We ran DFT (LDA) on w-GaN:Sc with Sc at 50% of cation sites (Ga24Sc24N48 SQS (one configuration), (0001) film strained biaxially by -3%, homogeneous +P to -P or reverse switching through the layered hexagonal structure) and found that its spontaneous polarization P_s (half the switched charge along c) is 121.5 μC/cm2.
When w-Al0.75Sc0.25N:Y with Y at 8.33% of cation sites (Al32Sc12Y4N48 SQS (one configuration), (0001) film strained biaxially by -1%, homogeneous +P to -P or reverse switching through the layered hexagonal structure) is calculated with DFT-PBEsol, the spontaneous polarization P_s (half the switched charge along c) is 113.7 μC/cm2.